DFT results

## CuAgLu2S4 (space group P3m1, #156)
r²SCAN results
mass density: 6.43 g/cm^3
energy relative to competing phases: 6 meV atom⁻¹
atomisation energy per atom: 4.92 eV atom⁻¹

## MoTe2O7 (space group Pmn21, #31)
r²SCAN+rVV10 results
mass density: 4.98 g/cm^3
energy relative to competing phases: 40 meV atom⁻¹
atomisation energy per atom: 4.57 eV atom⁻¹

## Ru3Zn (space group Pmma)
LDA results
mass density: 11.77 g/cm^3
energy relative to competing phases: 101 meV atom⁻¹
N(E_F): 0.86 per eV per atom

## Tl2InCr2NbSe8 (space group C2/m)
r²SCAN results
mass density: 5.83 g/cm^3
atomisation energy per atom: 3.60 eV atom⁻¹

## Cd2SbBr2 (space group P21, #4)
r²SCAN results
mass density: 5.23 g/cm^3
energy relative to competing phases: 1 meV atom⁻¹
atomisation energy per atom: 2.15 eV atom⁻¹

## Zr3N4 (space group C2/m)
r²SCAN results
mass density: 5.75 g/cm^3
atomisation energy per atom: 6.97 eV atom⁻¹
experiment: Zr3N4 (cubic (c-Zr3N4), I-43d): density 7.15 g/cm³

## HgOS (space group Ama2, #40)
r²SCAN+rVV10 results
mass density: 7.18 g/cm^3
energy relative to competing phases: -39 meV atom⁻¹
atomisation energy per atom: 2.99 eV atom⁻¹

## SnPdMg (space group F-43m, #216)
r²SCAN results
mass density: 6.63 g/cm^3
atomisation energy per atom: 3.57 eV atom⁻¹
N(E_F): 0.417 per eV per atom